Calculated properties

According to HSE06 with spin–orbit coupling, GaSb/Ga0.75In0.25Sb (substrate: Ga0.75In0.25Sb(001)) has a band offset CBM(In0.25Ga0.75Sb) − CBM(GaSb) of -0.0867 eV, a band offset VBM(GaSb) − VBM(In0.25Ga0.75Sb) of 0.0467 eV, a theoretical energy gap of GaSb of 0.360 eV and a theoretical energy gap of Ga0.75In0.25Sb of 0.320 eV.
According to HSE06 with spin–orbit coupling, GaSb/Ga0.625In0.375Sb (substrate: Ga0.625In0.375Sb(110)) has a band offset CBM(In0.375Ga0.625Sb) − CBM(GaSb) of 0.0598 eV, a band offset VBM(GaSb) − VBM(In0.375Ga0.625Sb) of 0.0610 eV, a theoretical energy gap of GaSb of 0.139 eV and a theoretical energy gap of Ga0.625In0.375Sb of 0.260 eV.
At the HSE06 with spin–orbit coupling level, GaAs/GaP on AlAs0.8125P0.1875(001) shows a band offset CBM(GaP) − CBM(GaAs) of 0.0124 eV, a band offset VBM(GaAs) − VBM(GaP) of 0.332 eV, a theoretical energy gap of GaAs of 1.32 eV and a theoretical energy gap of GaP of 1.67 eV.
At the HSE06 with spin–orbit coupling level, AlSb0.75P0.25/GaSb0.5As0.5 (substrate: InP(110)) shows a band offset CBM(GaAs0.5Sb0.5) − CBM(AlP0.25Sb0.75) of -0.177 eV, a band offset VBM(AlP0.25Sb0.75) − VBM(GaAs0.5Sb0.5) of -0.213 eV, a theoretical energy gap of AlSb0.75P0.25 of 1.12 eV and a theoretical energy gap of GaSb0.5As0.5 of 0.726 eV.
According to HSE06 with spin–orbit coupling, Ga0.125In0.875As/In0.8125Ga0.1875As0.75P0.25 (substrate: InAs0.75P0.25(110)) has a band offset CBM(In0.8125Ga0.1875As0.75P0.25) − CBM(In0.875Ga0.125As) of 0.0765 eV, a band offset VBM(In0.875Ga0.125As) − VBM(In0.8125Ga0.1875As0.75P0.25) of 0.0587 eV, a theoretical energy gap of Ga0.125In0.875As of 0.333 eV and a theoretical energy gap of In0.8125Ga0.1875As0.75P0.25 of 0.468 eV.
According to HSE06 with spin–orbit coupling, Mg0.375Zn0.625Se/Mg0.75Cd0.25S (substrate: GaAs(110)) has a band offset CBM(Cd0.25Mg0.75S) − CBM(Zn0.625Mg0.375Se) of -0.00514 eV, a band offset VBM(Zn0.625Mg0.375Se) − VBM(Cd0.25Mg0.75S) of 1.03 eV, a theoretical energy gap of Mg0.375Zn0.625Se of 2.69 eV and a theoretical energy gap of Mg0.75Cd0.25S of 3.71 eV.
At the HSE06 with spin–orbit coupling level, Zn0.1875Mg0.8125Se0.9375Te0.0625/Cd0.5Zn0.5Se (substrate: InP(001)) shows a band offset CBM(Zn0.5Cd0.5Se) − CBM(Zn0.1875Mg0.8125Se0.9375Te0.0625) of -0.795 eV, a band offset VBM(Zn0.1875Mg0.8125Se0.9375Te0.0625) − VBM(Zn0.5Cd0.5Se) of -0.412 eV, a theoretical energy gap of Zn0.1875Mg0.8125Se0.9375Te0.0625 of 2.96 eV and a theoretical energy gap of Cd0.5Zn0.5Se of 1.75 eV.
According to HSE06 with spin–orbit coupling, Ge/Sn0.125Ge0.875 (substrate: Sn0.125Ge0.875(001)) has a band offset CBM(Ge0.875Sn0.125) − CBM(Ge) of -0.115 eV, a band offset VBM(Ge) − VBM(Ge0.875Sn0.125) of -0.0178 eV, a theoretical energy gap of Ge of 0.401 eV and a theoretical energy gap of Sn0.125Ge0.875 of 0.268 eV.
At the HSE06 with spin–orbit coupling level, InSb/AlSb (substrate: In0.5Al0.5Sb(110)) shows a band offset CBM(AlSb) − CBM(InSb) of 0.573 eV and a theoretical energy gap of AlSb of 1.24 eV.
According to HSE06 with spin–orbit coupling, In0.75Ga0.25As0.75P0.25/InP (substrate: InP(001)) has a band offset CBM(InP) − CBM(In0.75Ga0.25As0.75P0.25) of 0.310 eV, a band offset VBM(In0.75Ga0.25As0.75P0.25) − VBM(InP) of 0.376 eV, a theoretical energy gap of In0.75Ga0.25As0.75P0.25 of 0.698 eV and a theoretical energy gap of InP of 1.38 eV.
According to HSE06 with spin–orbit coupling, Ga0.5In0.5P/In0.25Al0.75As0.25P0.75 (substrate: GaAs(001)) has a band offset CBM(In0.25Al0.75As0.25P0.75) − CBM(In0.5Ga0.5P) of -0.162 eV, a band offset VBM(In0.5Ga0.5P) − VBM(In0.25Al0.75As0.25P0.75) of 0.220 eV, a theoretical energy gap of Ga0.5In0.5P of 1.94 eV and a theoretical energy gap of In0.25Al0.75As0.25P0.75 of 2.00 eV.
At the HSE06 with spin–orbit coupling level, In0.4375Al0.375Ga0.1875As0.8125P0.1875/InP on InP(110) shows a band offset CBM(InP) − CBM(In0.4375Al0.375Ga0.1875As0.8125P0.1875) of -0.106 eV, a band offset VBM(In0.4375Al0.375Ga0.1875As0.8125P0.1875) − VBM(InP) of 0.218 eV, a theoretical energy gap of In0.4375Al0.375Ga0.1875As0.8125P0.1875 of 1.27 eV and a theoretical energy gap of InP of 1.38 eV.
According to HSE06 with spin–orbit coupling, Ge/GaP0.125As0.875 (substrate: GaAs(110)) (remark: this method failed a lab check: barrier for electrons) has a band offset CBM(GaAs0.875P0.125) − CBM(Ge) of 0.0578 eV.
According to a dielectric-dependent hybrid with spin–orbit coupling, β-Ga1.75Al0.25O3/β-In0.5Al1.5O3 (substrate: β-Ga2O3(001)) has a band offset CBM(β-In0.5Al1.5O3) − CBM(β-Ga1.75Al0.25O3) of 0.585 eV, a theoretical energy gap of β-Ga1.75Al0.25O3 of 5.23 eV and a theoretical energy gap of β-In0.5Al1.5O3 of 6.11 eV.
At the HSE06 with spin–orbit coupling level, GaAs0.0625P0.8125Sb0.125/Al0.5In0.5P (substrate: GaAs(001)) shows a band offset CBM(In0.5Al0.5P) − CBM(GaAs0.0625P0.8125Sb0.125) of -0.0320 eV, a band offset VBM(GaAs0.0625P0.8125Sb0.125) − VBM(In0.5Al0.5P) of 0.694 eV, a theoretical energy gap of GaAs0.0625P0.8125Sb0.125 of 1.54 eV and a theoretical energy gap of Al0.5In0.5P of 2.20 eV.
At the HSE06 with spin–orbit coupling level, Si/Ge0.59375Si0.40625 (substrate: Si0.6875Ge0.3125(001)) shows a band offset CBM(Si0.40625Ge0.59375) − CBM(Si) of 0.407 eV, a band offset VBM(Si) − VBM(Si0.40625Ge0.59375) of -0.461 eV, a theoretical energy gap of Si of 0.918 eV and a theoretical energy gap of Ge0.59375Si0.40625 of 0.864 eV.